formula	symmetry	case	method	remark	density of states within about 0.4 eV of the Fermi energy [states/eV per atom]
Pt<sub>3</sub>Ge<sub>2</sub>Si<sub>2</sub>	P-1	-	r2SCAN meta-GGA	-	0.285
Ti<sub>2</sub>Co	Fd-3m	-	r2SCAN meta-GGA	-	1.115
LaAg<sub>3</sub>Zn<sub>2</sub>	P6<sub>3</sub>/mmc	-	r2SCAN+D3(BJ)+SOC	-	0.446
Ba<sub>4</sub>Cu<sub>3</sub>O<sub>6</sub>Se	Im-3m	V<sub>Cu</sub> (q = 0), 28-atom cell	r2SCAN-L	doubtful: the average over energy may be far from the value at the Fermi level itself, and can even change the other way	0.402
ordered PtSe<sub>1.2</sub>Te<sub>0.8</sub>	P-3m1	In<sub>Pt</sub> (next to 3 Se and 3 Te), 1 in 20	TM	-	0.317
Ca<sub>2</sub>Cu<sub>4</sub>ZnGe<sub>3</sub>	P-4m2	Zn<sub>Ca</sub> (q = 0), 30-atom cell	DFT (PBEsol)	-	0.386
ordered PtSSe<sub>0.5</sub>Te<sub>0.5</sub>	Cm	S<sub>Pt</sub> (q = 0) (next to 3 S, 1 Se and 2 Te), 36-atom cell	HSE06+D3(BJ)	-	0.103
Pd<sub>3</sub>Se<sub>8</sub>	R-3	-	DFT (PBEsol)	doubtful: this method may have relaxed the cell to another structure than the given one	0.504